{"compound": "Ir3Sn7", "space_group": "Im-3m", "method": "DFT (r2SCAN)", "wavelength (dip in reflectance) [nm]": 690, "reflectance (dip in reflectance) [%]": 48}
{"compound": "LaScHfPt2", "space_group": "I-4m2", "method": "DFT (r2SCAN)", "nearest neighbours (Pt–Pt) [Å]": 2.67, "nearest neighbours (Hf–Pt) [Å]": 2.69, "nearest neighbours (Sc–Pt) [Å]": 2.69, "nearest neighbours (La–Pt) [Å]": 3.49}
{"compound": "ScMg2Ge", "space_group": "P4/mmm", "method": "DFT (r2SCAN)", "quadrupole coupling size (Mg) [MHz]": 6.67, "highest NQR line (Mg) [MHz]": 1.91, "field gradient Vzz (Ge) [×10²¹ V/m²]": 9.39, "field gradient's asymmetry (Ge)": 0.00, "quadrupole coupling size (Ge) [MHz]": 44.5, "highest NQR line (Ge) [MHz]": 7.41}
{"compound": "Ca3Pt9B2As", "space_group": "P-3m1", "method": "DFT (r2SCAN)", "states at Fermi level with spin-orbit coupling [per eV per atom]": 0.28}
{"compound": "C12H16N2OS", "space_group": "P-1", "method": "hybrid DFT (HSE06)", "theoretical band gap [eV]": 4.18}
{"compound": "Ba3IrIn", "space_group": "P21/c", "method": "DFT (r2SCAN)", "states at the Fermi level per eV per atom of its element (Ba 5d)": 0.63, "states at the Fermi level per eV per atom of its element (Ir 5d)": 0.68, "states at the Fermi level per eV per atom of its element (In 5s)": 0.021, "states at the Fermi level per eV per atom of its element (In 5p)": 0.96}
{"compound": "Dy2Pd2Cd", "space_group": "P4/mbm", "method": "DFT (r2SCAN)", "interband ε2 (3 eV)": 11, "interband ε2 (5 eV)": 5.8}
{"compound": "NaLa(SO4)2·H2O", "space_group": "P3_121", "method": "DFT (r2SCAN)", "electron density of states mass [m_e]": 45, "effective density of conduction states at 300 K [per cm³]": 7.5e+21, "distance to the next conduction band [eV]": 0.00, "hole mass [m_e]": 12, "hole density of states mass [m_e]": 18, "effective density of valence states at 300 K [per cm³]": 1.9e+21}
{"compound": "LaNiGa2", "space_group": "Cmmm", "method": "DFT (r2SCAN)", "elastic constant (C44) [GPa]": 52.3, "elastic constant (C55) [GPa]": 28.6, "elastic constant (C66) [GPa]": 59.2}
{"compound": "Sr4As2Se", "space_group": "Fd-3m", "method": "r²SCAN+rVV10", "electron density of states mass [m_e]": 0.35, "effective density of conduction states at 300 K [per cm³]": 5.2e+18, "distance to the next conduction band [eV]": 1.07, "hole mass [m_e]": 4.0, "hole density of states mass [m_e]": 15, "effective density of valence states at 300 K [per cm³]": 1.4e+21}
{"compound": "MnV5Cl12", "space_group": "C2/m", "method": "hybrid DFT (HSE06)", "sizes of the largest moments within atomic spheres (Mn) [μB]": 4.48, "sizes of the largest moments within atomic spheres (V) [μB]": 2.49}
{"compound": "Cu2NiIrO6", "space_group": "R3", "method": "r²SCAN+U", "magnetic moment [μB/atom]": 0.10}
{"compound": "C18H12N2O4Zn", "space_group": "P-1", "method": "r²SCAN+rVV10", "electron effective mass [m_e]": 14.00}
{"compound": "NaCeTiO4", "space_group": "P4/nmm", "method": "r²SCAN+U", "energy above hull [meV/atom]": 15, "density [g/cm³]": 4.98}
{"compound": "CaPtP", "space_group": "P2_13", "method": "DFT (r2SCAN)", "states at the Fermi level [per eV per atom]": 0.18}
{"compound": "Hf2MoCo", "space_group": "P4/mmm", "method": "DFT (r2SCAN)", "interband ε2 (0.5 eV)": 108, "interband ε2 (0.75 eV)": 55, "interband ε2 (1 eV)": 30, "interband ε2 (1.25 eV)": 20, "interband ε2 (1.5 eV)": 21, "interband ε2 (2 eV)": 17}
{"compound": "ScPd2Pt", "space_group": "P4/mmm", "method": "DFT (r2SCAN)", "nearest neighbours (Pd–Pt) [Å]": 2.81, "nearest neighbours (Sc–Pd) [Å]": 2.81}
{"compound": "Tl2SrO2", "space_group": "R-3m", "method": "DFT (r2SCAN)", "r2SCAN gap without the coupling [eV]": 2.02}
{"compound": "Na(NO3)2(O2)", "space_group": "P-1", "method": "r²SCAN+rVV10", "nearest neighbours (O–O) [Å]": 1.17, "nearest neighbours (N–O) [Å]": 1.24, "nearest neighbours (Na–O) [Å]": 2.36}
{"compound": "Au2Bi", "space_group": "I4/mmm", "method": "DFT (r2SCAN)", "field gradient Vzz (Bi) [×10²¹ V/m²]": 9.22, "field gradient's asymmetry (Bi)": 0.00, "quadrupole coupling size (Bi) [MHz]": 94.1, "highest NQR line (Bi) [MHz]": 15.7}
{"compound": "Tl2Cu2GeTe4", "space_group": "Fmm2", "method": "r²SCAN+rVV10", "formation energy [eV/atom]": -0.18}
{"compound": "PbZrO3", "space_group": "I4/mcm", "method": "r²SCAN shifted to the HSE06 gap with spin–orbit coupling", "onset of direct absorption at 1 per μm [eV]": 2.98, "theoretical onset above band gap [eV]": 0.20, "onset of direct absorption at 10 per μm [eV]": 4.03, "direct absorption at 589 nm [per μm]": 0.00, "efficiency of an ideal solar cell 0.5 μm thick by direct absorption [%]": 4.2}
{"compound": "Ag2NiVSe4", "space_group": "P-42m", "method": "r²SCAN+rVV10", "field gradient Vzz (V) [×10²¹ V/m²]": -4.51, "field gradient's asymmetry (V)": 0.00, "quadrupole coupling size (V) [MHz]": 5.67, "highest NQR line (V) [MHz]": 1.21, "field gradient Vzz (Se) [×10²¹ V/m²]": -6.78, "field gradient's asymmetry (Se)": 0.82}
{"compound": "ScTi3", "space_group": "Cmcm", "method": "DFT (r2SCAN)", "elastic constant (C44) [GPa]": 45.3, "elastic constant (C55) [GPa]": 52.4, "elastic constant (C66) [GPa]": 53.5}